Computed values

polar orthorhombic (Pca21) ZrO₂ with Eu on 6.25% of the cation sites and compensating vacancies on 1.56% of the O sites, zero external stress, one Zr₃₀Eu₂O₆₃ SQS supercell, one domain, index 1 for the long axis and 3 for the polar axis, pointing along P relative to fluorite by r²SCAN+rVV10 (remark: not checked against measurements) → e33 -1.20 C/m², e31 -0.61 C/m², e32 -1.68 C/m², e15 -0.02 C/m², e24 0.86 C/m²
HfO₂(-111) (monoclinic, clean surface), ordered monolayer of the carboxylic acid C7HF5O2 (R-COOH → RCOO* + H*, R = pentafluorophenyl, H* on a surface anion) by rev-vdW-DF2 (remark: this kind of calculation missed its lab check) → energetically most favourable coverage on a per-molecule basis, of 2.29 and 3.44 2.29 molecules/nm²
AlN(10-10), with one OH on each top Al and one H on each top N, band of the antisymmetric C-H stretch of CH3 bonded to N (the lower in wavenumber of 2 such; 5 modes per cell) at the reacting site after the step O-H* + Hf(NMe2)4 → O-Hf(NMe2)3* + HNMe2, 0.9 nm² cell by DFT-PBEsol (remark: the product may have lower forms) → ω_harm (intensity-weighted mean) 2866 1/cm
an extra P atom in amorphous W2C, relaxed from the largest voids, mean over sites by RPBE on r²SCAN geometries (remark: the same calculation in r2SCAN missed its lab check; a learned potential made the glass; the glass settled further at some sites; single hops understate the barrier to diffusion) → lowest single-hop migration barrier 1.57 eV
amorphous InGaZnO₄ surface model (OH coverage = 6.9 nm⁻²), band of the antisymmetric Si-Cl stretch of Cl bonded to Si (2 modes per cell) at the reacting site after the step O-H* + O-Si(SiCl3)Cl2* → (O)2Si(SiCl3)Cl* + HCl (earlier: Si2Cl6 binds at O-H and loses Cl as HCl; SiCl3 = trichlorosilyl), computational cell 1.2 nm² in area by rev-vdW-DF2 (remark: such values missed their lab check in r2SCAN+rVV10; one small patch, and a learned potential made the glass; the product may have lower forms) → ω_harm (intensity-weighted mean) 554 1/cm
dissociation of adsorbed CHCHCHCCHCH into adsorbed CHCHCCHCCH and H on Rh(100) by rev-vdW-DF2 (remark: this method missed its lab check) → activation energy from the adsorbed reactant 0.58 eV
Al [Fm-3m], He interstitial migration by r²SCAN+rVV10 on rescaled r²SCAN geometries (remark: not checked against measurements) → classical energy barrier to three-dimensional migration (no ZPE) 0.15 eV, ZPE-corrected 3D migration barrier (ZPE from r2SCAN) 0.11 eV
monolayer WSe2, etch step O3(g) → O (on 1 Se) + O2 (near the surface, with no covalent bond to it) (O3 breaking its O-O bond), 1.51 nm² cell by rev-vdW-DF2//r²SCAN+rVV10 (remark: not checked against measurements) → energy of adsorption before the reaction step (negative if bound) -0.33 eV
RuAl [Pm-3m], random substitution of aluminum by ruthenium, starting from ferromagnetic order, with defects on 12% of aluminum positions, or 6.1 out of 100 sites in the crystal by r²SCAN on PBEsol geometries (remark: some moments ended antiparallel, which may not be the lowest order; this functional tends to overestimate metals' moments) → average magnitude of the atomic magnetic moments 0.10 μ_B, maximum magnitude of the on-site magnetic moment 1.55 μ_B
freestanding (-111)-oriented monoclinic Hf₀.₅Zr₀.₅O₂ (P21/c) thin film with a thickness of 6 cation layers, Hf/Zr alternate-plane ordering, clean, 2 Nd-for-Hf substitution and 1 V_O per 44 Å² surface unit cell, dopants in the subsurface cation plane (second from the surface) by r²SCAN+rVV10 (remark: not checked against measurements; includes a move of the O vacancy to the surface) → Nd dopant solution energy vs. hexagonal Nd₂O₃ taken in and monoclinic HfO₂ expelled 0.403 eV per Nd, ΔE_vac(doped) − ΔE_vac(undoped) with ΔE_vac taken as dopant-side face minus far face -0.15 eV
the aqueous cleavage of the Zr-N bond of ZrF3-NH2 (a cluster model of the oxidised surface of a nitride of Zr) by HCl, 3 further explicit waters, etchant at 1 mol/L, its parts already together, a path on which the metal first binds the new group by PBE0-D3(BJ)/SMD//B3LYP-D4 (remark: this method missed its lab check; includes the metal's uptake of water; the metal may hold too few waters) → Gibbs free energy of association of the separated reactants into the reactant complex at 25 °C -145.5 kJ mol⁻¹, free energy of the Zr–Cl bond-forming transition state TS1 relative to the isolated reactants at 25 °C -110.1 kJ mol⁻¹, Gibbs free energy change from the separated reactants to the bond-intact intermediate bearing a new non-water ligand on the metal center at 25 °C -148.6 kJ mol⁻¹, G(TS2) − G(separated reactants) for Zr–N bond breaking with H transfer at 25 °C -101.7 kJ mol⁻¹, free energy of the product complex with respect to the isolated reactants at 25 °C -159.4 kJ mol⁻¹
amorphous Ga₂O₃, O atom (neighbours Ga at 1.83 Å (which has 4 O), Ga at 2.01 Å (5 O), Ga at 2.10 Å (5 O); 2.22 Å from the defect) at an O vacancy (charge +2; the missing O was bonded to 3 Ga; nearest metals Ga at 1.8 Å, Ga at 2.5 Å, Ga at 2.5 Å, Ga at 2.5 Å and Ga at 3.1 Å) by LAK on r²SCAN geometries (remark: such values missed their lab check; a learned potential made the glass; includes a lasting rearrangement of the glass) → ¹⁷O quadrupole coupling constant (C_Q) 5.80 MHz, quadrupole asymmetry parameter η 0.47
GeO₂/Ge(001) system with nitrogen incorporation, N atom (bonded to 3 Ge at 1.82 to 1.88 Å; 3.7 Å from the defect's centre; 0.9 Å into the amorphous GeO2 from the interface) at a Ge dangling bond (backed by three Ge) (charge 0; spin moment 1 μB; 0.9 Å into the Ge from the interface) in a stack by r²SCAN ΔSCF on HSE06 geometries (remark: atoms' shifts narrowly missed their lab check; one small model of the interface; the mean of any spin-split line) → defect-induced shift in the N 1s binding energy of the same atom -0.05 eV
single Cl adatom on bare rutile TiO2(110) by r²SCAN+rVV10 (remark: not checked against measurements; may depend on the cell and k-mesh; depends on the slab's thickness) → adsorption energy relative to the free atom (negative = bound) -0.890 eV
dissociation of Mo(C₆H₆)₂(NH₃)* into Mo(C₆H₆)(NH₃)* and C₆H₆* on Mo/N-terminated β-Mo₂N(001) by rev-vdW-DF2 (remark: this method missed its lab check; an adsorbate's ring lies on the surface, and has nearly left its metal) → activation energy from the adsorbed reactant 0.69 eV
luzonite-type Ga₀.₇₅Al₀.₂₅As, Li substituting for Al, atomically ordered alloy by DD-RSH-CAM (remark: not converged with the cell's size) → E_ZPL (electron capture, initial charge -1) 1.58 eV, Franck–Condon relaxation energy on electron trapping by the -1 charge state 0.21 eV, average phonon energy ⟨ħω⟩ for electron trapping at a defect of charge -1 29 meV, lower limit of the Huang-Rhys parameter for electron capture at q = -1 7.3, classical electron capture barrier for charge state -1 2.20 eV, PL band maximum ħω_max for radiative capture of a CBM electron in charge state -1 1.37 eV